First-principles data

DFT-r2SCAN predicts that Fe2NiSi in F-43m (remark: without LO-TO splitting) has a maximum zone-center phonon frequency (no LO-TO splitting) of 326 1/cm.
DFT-PBEsol predicts that rhombohedral Ca₂Y₄SO₇ in R3m (at the lattice parameters of Ca₂In₄SO₇) has an ε_s of 14.
MACE-MPA-0+D3(BJ) (machine-learned potential) gives Ca2ScBiO6 in R-3 a lowest Γ-point phonon frequency excluding acoustic modes (imaginary reported as negative) of -32.59 1/cm.
DFT-r2SCAN predicts that tetragonal intermetallic Fe₂Pd₅Pt in I4/mmm has a DOS within ~0.4 eV of E_F of 0.714 states/eV per atom, a spin polarization ratio near the Fermi energy of -43.26 %, a highest zone-center phonon frequency of the computed cell of 253.2 1/cm, a largest local spin magnetic moment μ_spin of 3.572 Bohr magnetons and an alloy formation enthalpy from the Pm3̄m parent compounds FePt₃ and FePd₃ of -8.926 meV per atom.